Computed values

compound  symmetry  case  method  result
YTiN$_2$  C2/m, no. 12  -  r2SCAN meta-GGA  net magnetization 0.00 μB per atom
InTe$_2$  I4/m, no. 87  -  r2SCAN+rVV10  net magnetization 0.00 μB per atom
ZrTcO$_4$  P2/c, no. 13  -  HSE06 hybrid DFT  theoretical minimum vertical gap between the valence and conduction bands 3.20 eV
BaMgFe$_4$O$_8$  P-31m, no. 162  transition: Néel  HSE06 fit to orders  mean-field T_N from exchange constants fitted to magnetic orderings in HSE06 1259 K; Curie-Weiss temperature from HSE06 energy mapping -1247 K; width of the magnon spectrum from mapping HSE06 energies of magnetic orders onto a spin model 131 meV; spin-wave speed c from a spin model fitted to HSE06 energies of magnetic orderings 34.6 km/s
LiH  F-43m, no. 216  -  the relaxation of a second structure type (r2SCAN+rVV10)  change in DFT band gap on transformation to the rock-salt structure -1.09 eV; volume change on transformation to the rock-salt structure -18.6 %
MgBeH$_4$  Pnma, no. 62  -  HSEsol  average volume per atom 8.6 Å³ per atom
Zn$_3$Sb$_2$P$_4$  P2, no. 3  -  r2SCAN+rVV10  net magnetization 0.00 μB per atom
Cu$_2$Ge$_2$Te$_3$  P2$_1$, no. 4  -  r2SCAN+rVV10  theoretical band gap E$_g$ 0.00 eV
Fe$_3$AlN$_4$  P-43m, no. 215  -  r2SCAN meta-GGA  shear modulus μ 76 GPa; elastic modulus 199 GPa
D1a MoNi$_4$  -  -  r2SCAN meta-GGA  formation enthalpy -0.04 eV atom⁻¹
CuGaGe2P4  P-42c  no spin  r2SCAN+rVV10  theoretical band gap E$_g$ 0.32 eV
YAu$_2$O$_4$  C2/c, no. 15  -  r2SCAN meta-GGA  mass density 10.08 g/cm^3; cohesive energy of the solid 4.67 eV atom⁻¹